Simulation summary

Formula; Space group; Case; Functional; Remark; Result
VGe2I6; C2/m, No. 12; -; HSE06; -; total magnetic moment per atom 0.3 Bohr magnetons per atom
AlZn4Pt2Si; P-6m2, No. 187; -; LDA; doubtful: it includes the strain energy of another functional's geometry; E_form -0.5 eV/atom
IrNi2Co9; P-62m, No. 189; -; r2SCAN+rVV10; -; atomic volume 11 Å³/atom
HgBa2SOBr2; Cm, No. 8; -; r2SCAN; -; atomic volume 31 Å³/atom
Ta2GaC MAX phase; P63/mmc; +1.2% biaxial strain in the (0001) plane; HSE06; -; atomic volume 14 Å³/atom
ordered In0.2Al0.8P0.8As0.2; R3m, No. 160; -; AM05; -; E_form -0.4 eV/atom
ordered Rb0.5Na0.5InSi; P4mm, No. 99; -; PBEsol; -; "DOS within ~0.2 eV of E_F 0.171 states/eV per atom; Hill-averaged shear modulus G_H 10.38 GPa; VRH Young's modulus 27.01 GPa; elastic modulus C11 50.66 GPa; elastic modulus C12 31.88 GPa; elastic modulus C13 13.18 GPa"
Ag2HgSnSe2S2; C2; -; HSE06; -; m_e* 0.09 m0
SnB2TiS6; R-3; -0.5% biaxial strain in the (0001) plane; LDA; -; calculated band gap 0.0 eV
ordered Si0.75Ge0.25O2; Pmmm, No. 47; -; PBEsol; -; E_form -2.5 eV/atom
Al3Ga2InSb6; P3m1, No. 156; at a pressure of 1 GPa; r2SCAN; -; atomic volume 30 Å³/atom
BaScCuTe3; P21/m; -; HISS+SOC; -; calculated direct band gap 0.944 eV